Simulation summary

Compound, Space group, System, Theory, Result
trigonal Sc₄Cr₂O₉, P-3c1, temperature: 300, Boltzmann equation in r²SCAN, "mean phonon Γ/ω (r2SCAN, 300 K) 1.2 %; wave-like tunneling fraction of the lattice thermal conductivity at room temperature from the Boltzmann transport equation with r2SCAN 5.08 %"
MgFe2PdO6, R3, temperature: 300, Boltzmann equation in r²SCAN, "mean phonon Γ/ω (r2SCAN, 300 K) 1.6 %; wave-like tunneling fraction of the lattice thermal conductivity at room temperature from the Boltzmann transport equation with r2SCAN 2.72 %"
tetragonal Li₄UO₅, I4/m, -, Boltzmann equation in r²SCAN, "mean phonon Γ/ω (r2SCAN, 300 K) 11.6 %"
tetragonal In₂SnSe, I-42d, -, Boltzmann equation in r²SCAN, "mean phonon Γ/ω (r2SCAN, 300 K) 2.0 %"
cubic Ra₂Ge, Fm-3m, -, Boltzmann equation in r²SCAN, "mean phonon Γ/ω (r2SCAN, 300 K) 3.4 %"
Ag2FeSnTe4, I-42m, -, Boltzmann equation in r²SCAN, "mean phonon Γ/ω (r2SCAN, 300 K) 3.3 %"
monoclinic Pd(HF₂)F₄, C2/c, temperature: 300, Boltzmann equation in r²SCAN+rVV10, "mean phonon Γ/ω (r2SCAN, 300 K) 8.4 %"
Hf4PdC3, R-3m, -, Boltzmann equation in r²SCAN, "mean phonon Γ/ω (r2SCAN, 300 K) 3.2 %"
NiTeO4, P2/c, temperature: 300, Boltzmann equation in r²SCAN, "mean phonon Γ/ω (r2SCAN, 300 K) 0.9 %; relative coherence contribution to the lattice thermal conductivity at room temperature (r2SCAN) 1.46 %"
tetragonal Ca₄ZnO₅, I4, -, Boltzmann equation in r²SCAN, "mean phonon Γ/ω (r2SCAN, 300 K) 12.5 %"
orthorhombic Ti₄InAlN₂, Pmma, -, Boltzmann equation in r²SCAN, "mean phonon Γ/ω (r2SCAN, 300 K) 0.6 %"
monoclinic Bi₂FeO₆, C2/c, temperature: 300, Boltzmann equation in r²SCAN, "mean phonon Γ/ω (r2SCAN, 300 K) 9.2 %"